Simulation summary

[rev-vdW-DF2//r2SCAN+rVV10] CF2 adsorbed on an α-cristobalite SiO2(101) slab carrying 4.9 Si-CH3 per nm², coverage 0.61 per nm², intact (remark: not checked against measurements; at best metastable, as a reacted form is lower in r2SCAN+rVV10): adsorption energy E_ads (negative = exothermic) = -0.14 eV